Calculated properties

orthorhombic RbB$_{4}$CN$_{3}$ (Amm2, #38) / r2SCAN+rVV10 / density: 2.39 g/cm³ / cohesive energy: 6.37 eV/atom